Calculated properties

[PET-OMat-S (machine-learned potential)] ordered Mg₂In₂.₅Ga₀.₅ in P-1, #2 (remark: without LO-TO splitting): highest zone-center phonon = 200 cm-1
[r2SCAN+rVV10] Co₃Ni in R-3m, #166: magnetic moment = 1.55 μB/atom